r2SCAN+rVV10 run on Ba2 In1 Pt1 (Cm, No. 8) finished: average net Bader charge per Ba atom = 0.91 e, average net Bader charge per Pt atom = -1.54 e, average net Bader charge per In atom = -0.27 e
r2SCAN+U run on Mg1 O6 Sc2 V1 (P1, No. 1) finished: depth of the other spin channel's band edge below the valence band maximum = 1.59 eV, absolute difference between majority- and minority-spin CBM energies = 0.72 eV